## 4H-SiC, Rh on the Si site (Rh_Si), 4H polytype, charge -1, spin 1, on the hexagonal site of Si, about Cs symmetry, nucleus: Rh with 4 C at 2.01 to 2.08 Å, part of the defect and with the most spin
DD-PBE0 on HSE06 geometries results
remark: the ground state is unsure
spin density integrated over the atom's Voronoi cell: 0.861 electrons

## a single F adatom on Au(100)
transition-state theory on PBEsol with r2SCAN+rVV10's prefactor results
remark: the same calculation in r2SCAN+rVV10 missed its lab check on barriers
adatom hop rate per path along the easy diffusion direction at 25 °C: 9.3e+09 s⁻¹
adatom hop rate per path along the easy diffusion direction at 100 °C: 3.2e+10 s⁻¹
adatom hop rate per path along the easy diffusion direction at 250 °C: 1.3e+11 s⁻¹

## In-Ga-O in the amorphous phase (In:Ga at. ratio 1:5), Ga atom (bonded to 4 O; 3.07 Å from the defect) at an O vacancy (charge +2; the missing O was bonded to 3 Ga; nearest metals Ga at 2.2 Å, Ga at 2.6 Å, Ga at 2.9 Å, Ga at 3.1 Å and Ga at 3.1 Å)
LAK on r2SCAN geometries results
remark: such values missed their lab check; a learned potential made the glass
⁷¹Ga quadrupolar coupling constant C_Q: -18.1 MHz

## a-InGaZnO (In:Ga:Zn = 1:4:1), O atom (bonded to 1 In, 2 Ga and 1 Zn; 3.30 Å from the defect) at an O vacancy with one H 3.1 Å away (charge -1; as H on metal; the missing O was bonded to 3 Ga; the metals nearest to the vacant site are Ga at 1.6 Å, Ga at 2.3 Å, Ga at 2.6 Å, Ga at 3.0 Å and Zn at 3.2 Å)
r²SCAN results
remark: not checked against measurements; a learned potential made the glass; it may ionize in a larger cell; metals trap two of the electrons, and in HSE06 such forms are almost never as stable as charge +1; includes a lasting rearrangement of the glass; without the cell's charged background, about 0.2 eV higher per unit of positive charge; with the core hole its sign may differ
O 1s binding energy shift without final-state effects, relative to the O average in the defect-free film: 0.12 eV
initial-state O 1s core-level binding energy shift relative to the same atom in the defect-free structure: -0.19 eV

## two-layer SnSSe-on-GaSe stack in AbbA CbA order, S-Sn-Se from the bottom within SnSSe, bottom-up stacking notation, uppercase anions, strained into a commensurate 1×1 cell
HSE06 on r2SCAN+rVV10 geometries results
remark: not checked against measurements
calculated band gap: 1.09 eV

## ordered AlSb₀.₇₅As₀.₂₅ (space group P4̄3m), Cr interstitial (Crᵢ), alloy with ordered site occupancies
r2SCAN+rVV10 with HSE06 band edges results
remark: a lower state may be missing; a charge may not be stable; a further charge may be stable
upper limit of the stable charge-state range: 2 e

## reaction Ir(C2H4)2(Cp)* → Ir(C2H4)2* + (Cp)* on Ir(111) precovered with 3.7 NH per nm², lateral cell area: 1.61 nm²
rev-vdW-DF2 results
remark: the layer has a lower arrangement that the search missed; the search may have missed a lower arrangement of the layer; a lower path, on which other bonds change too, may exist; the saddle is mainly another motion than the bond's breaking
d(Ir–C) at the transition state for the bond being cleaved: 2.17 Å
ν‡ (magnitude of the imaginary frequency, fixed slab): 86 1/cm
q_ads(TS), net Bader charge: 0.04 e
ΔZPE‡ (forward): -0.14 eV

## monoclinic HfO2 (space group P21/c), Ba on Hf's site next to Nb on Hf's site, charge 0, spin 1/2, about C1 symmetry, nucleus: Hf with 7 O at 1.97 to 2.46 Å, 2.26 Å from the atom with the most spin
r2SCAN on HSE06 geometries results
remark: this charge is never the stable one; the isotropic part lacks core polarization
isotropic hyperfine coupling constant of ¹⁷⁷Hf: -19.9 MHz
¹⁷⁷Hf anisotropic hyperfine parameter b (A∥ = a + 2b): -0.54 MHz